Simulation summary

Formula  Space group  Method  Result
Pu2Cl5  C2/c  r2SCAN+U  mean Bader charge on plutonium atoms 1.87 e; mean Bader charge on chlorine atoms -0.75 e
Rh₂NiFe  #123  r²SCAN  mean Bader charge on iron atoms 0.71 e; mean Bader charge on nickel atoms 0.08 e; mean Bader charge on rhodium atoms -0.39 e
Rh₂BiO₅  #62  r²SCAN  mean Bader charge on bismuth atoms 2.05 e; mean Bader charge on rhodium atoms 1.49 e; mean Bader charge on oxygen atoms -1.00 e
CuRhYGe₂  #119  r²SCAN  mean Bader charge on yttrium atoms 1.75 e; mean Bader charge on rhodium atoms -0.81 e; mean Bader charge on copper atoms -0.08 e; mean Bader charge on germanium atoms -0.43 e